r²SCAN gives CaO2 (Cmcm) (+1.5% biaxial strain in the (001) plane) an E_strain of 2.561 meV/atom and an average in-plane normal stress (+ tensile, − compressive) of 2.276 GPa.
r²SCAN gives ε-FeSi (P213) (+3% biaxial strain in the (001) plane) an E_strain of 26.82 meV/atom and an average in-plane normal stress (+ tensile, − compressive) of 12.75 GPa.
GGA-PBEsol gives ZnMoN2 (P63/mmc) (+1.5% biaxial strain in the (10-10) plane, other dimensions held) an E_strain of 8.272 meV/atom and an average in-plane normal stress (+ tensile, − compressive) of 8.778 GPa.
r2SCAN+D3(BJ) gives Pt3RhCu2Al6 (No. 107) (+2% (001) biaxial strain) (remark: doubtful) an E_strain of 6.570 meV/atom.
r2SCAN+D3(BJ) gives NbTe2Br2 (No. 2) ((001) biaxial strain, ε_∥ = +4.5%, ε_⊥ = 0) an E_strain of 33.94 meV/atom and an average in-plane normal stress (+ tensile, − compressive) of 3.673 GPa.
CHGNet 0.3.0+D3(BJ) (machine-learned potential) predicts that W3MoS5Se3 (No. 156) (uniaxial strain ∥ [11-20]: +1.6%) has an E_strain of 1.425 meV/atom and a stress along the uniaxial loading direction (positive for tension) of 1.609 GPa.
r2SCAN+D4 gives B1 ZnO ([111] axis strained by -1.5%, remaining dimensions unchanged) an E_strain of 2.229 meV/atom and a stress along the uniaxial loading direction (positive for tension) of -4.977 GPa.
SevenNet-l3i5 (machine-learned potential) gives PdIn (Pm-3m) (-1.6% uniaxial strain along [110]) an E_strain of 0.174 meV/atom and a stress along the uniaxial loading direction (positive for tension) of -0.244 GPa.
Vashishta (force field) predicts that 6H-SiC (+3% (11-20) biaxial strain) has an E_strain of 24.54 meV/atom and an average in-plane normal stress (+ tensile, − compressive) of 12.04 GPa.
r²SCAN predicts that cubic Sr2Si (-0.8% (001) biaxial strain) has an E_strain of 1.277 meV/atom and an average in-plane normal stress (+ tensile, − compressive) of -0.638 GPa.
GGA-PBEsol gives Ga2AlNP2 (No. 119) (uniaxial strain ∥ [001]: -3%) an E_strain of 4.749 meV/atom and a stress along the uniaxial loading direction (positive for tension) of -2.858 GPa.
GGA-PBEsol predicts that kesterite-type Cu2ZnSnS4 (uniaxial strain ∥ [001]: +1%) has an E_strain of 0.322 meV/atom and a stress along the uniaxial loading direction (positive for tension) of 0.538 GPa.
GGA-PBEsol gives wurtzite InN (P63mc) (+4.5% shear strain between [1-100] and [0001]) an E_strain of 4.625 meV/atom and a stress in shear of 2.141 GPa.
PET-OMat-S+D3(BJ) (machine-learned potential) gives Se (P3121) (+2.25% shear strain between [11-20] and [0001]) an E_strain of 1.075 meV/atom and a stress in shear of 0.644 GPa.
MS-B86bl gives Ba2PbF6 (No. 71) (+1.6% (010) biaxial strain) an E_strain of 2.400 meV/atom and an average in-plane normal stress (+ tensile, − compressive) of 1.480 GPa.
GFN1-xTB (tight binding) predicts that Ga2Al3P4As (No. 44) (+2.4% (010) biaxial strain) has an E_strain of 10.24 meV/atom and an average in-plane normal stress (+ tensile, − compressive) of 3.070 GPa.